First-principles data

We ran PBEsol on tetragonal NbIr2Co (P4/mmm) and found that its density of electronic states g(E) within roughly 0.2 eV on either side of the Fermi level is 0.526 states/eV per atom and its ⟨vF⟩ is 4.788 10⁵ m/s.
We ran r²SCAN+SOC on orthorhombic Ti2MoGe6 (C222) (under biaxial strain of +1% in the (001) plane, other dimensions fixed) and found that its density of electronic states g(E) within roughly 0.2 eV on either side of the Fermi level is 0.315 states/eV per atom, its strain energy Es is 3.140 meV per atom and its mean in-plane stress σ∥ (positive = tensile) is 3.141 GPa.
When orthorhombic NbCrB2 (Amm2) is calculated with PBEsol, the density of electronic states g(E) within roughly 0.2 eV on either side of the Fermi level is 0.527 states/eV per atom and the ⟨vF⟩ is 3.751 10⁵ m/s.
We ran WC on trigonal Ta3MoW2C3 (P3m1) and found that its density of electronic states g(E) within roughly 0.2 eV on either side of the Fermi level is 0.327 states/eV per atom.
When tetragonal Hf2PdAs4 (P-4m2) (sheared by +2.25% between the [110] and [001] axes) is calculated with rMS-RPBEl, the density of electronic states g(E) within roughly 0.2 eV on either side of the Fermi level is 0.336 states/eV per atom.
We ran r2SCAN on tetragonal Ca5Au4Mg (P4/mmm) (+2.4% strain along the [001] axis, no transverse cell relaxation) and found that its density of electronic states g(E) within roughly 0.2 eV on either side of the Fermi level is 0.679 states/eV per atom, its strain energy Es is 2.238 meV per atom and its uniaxial stress σ (positive in tension) is 1.184 GPa.
We ran PBEsol on MgPd2Ag (F-43m) and found that its density of electronic states g(E) within roughly 0.2 eV on either side of the Fermi level is 0.338 states/eV per atom, its ⟨vF⟩ is 7.556 10⁵ m/s and its energy relative to the P4/mmm phase is 88.00 meV per atom.
We ran r2SCAN on orthorhombic BaCa2Ga4 (Immm) and found that its density of electronic states g(E) within roughly 0.2 eV on either side of the Fermi level is 0.650 states/eV per atom.
We ran TPSS on SrPd2SnP (I4mm) (on the lattice of SrPd2GeP) and found that its density of electronic states g(E) within roughly 0.2 eV on either side of the Fermi level is 0.386 states/eV per atom.
When tetragonal Ti2Co4InAl (P4/mmm) is calculated with PBEsol, the density of electronic states g(E) within roughly 0.2 eV on either side of the Fermi level is 0.636 states/eV per atom, the spin polarization ratio near the Fermi energy is 38.65 % and the maximum spin magnetic moment on a single atom is 0.453 μ_B.
We ran GFN1-xTB (tight binding) on monoclinic PtNb2S6 (C2/m) (-1.2% biaxial strain parallel to (001)) and found that its density of electronic states g(E) within roughly 0.2 eV on either side of the Fermi level is 0.254 states/eV per atom.
We ran r²SCAN+D3(BJ) on orthorhombic CrCoTe (Cmcm) (at p = 4 GPa) and found that its density of electronic states g(E) within roughly 0.2 eV on either side of the Fermi level is 0.495 states/eV per atom, its isotropic shear modulus μ (Hill approximation) is 57.62 GPa, its Hill-averaged Young's modulus is 141.6 GPa and its ν_VRH is 0.229.
When monoclinic indium(I) selenide (C2/m) (+1.2% biaxial strain parallel to (100)) is calculated with PBEsol, the density of electronic states g(E) within roughly 0.2 eV on either side of the Fermi level is 0.160 states/eV per atom, the strain energy Es is 1.045 meV per atom and the mean in-plane stress σ∥ (positive = tensile) is 0.589 GPa.
When tetragonal V2MoSi2 (P4/mbm) is calculated with M11-L, the density of electronic states g(E) within roughly 0.2 eV on either side of the Fermi level is 0.729 states/eV per atom.
When 1T-titanium diselenide (P-3m1) (under 4 GPa pressure, initially 1T with octahedral coordination) is calculated with GAM, the density of electronic states g(E) within roughly 0.2 eV on either side of the Fermi level is 0.336 states/eV per atom and the ⟨vF⟩ is 4.022 10⁵ m/s.
We ran r²SCAN-L on hexagonal Hf3Pd2Al3 (P-62m) (-1% [1-100] uniaxial strain) and found that its density of electronic states g(E) within roughly 0.2 eV on either side of the Fermi level is 0.562 states/eV per atom, its strain energy Es is 0.403 meV per atom and its uniaxial stress σ (positive in tension) is -0.822 GPa.